Computed values

At the PBEsol+DMFT at 600 K, paramagnetic level, the rubidium iron oxide Rb2FeO3 (space group Cmcm, No. 63) (double counting: following, kelvin: 600) shows an Eg (DMFT, paramagnetic) of 0.4 eV, a largest long-time local moment (z component, paramagnetic DMFT) of 3.7 μB and a highest DMFT-calculated instantaneous local moment along the quantization axis of 3.87 μB.